Computed values

r2SCAN+SOC gives Ti5NbCu6 (Immm) a volume per atom of 14.3 Å^3/atom. DD-RSH-CAM gives NaAlSiS4 (I-4) (in the AgAlSiS4 lattice) a theoretical VBM–CBM gap of 5.74 eV.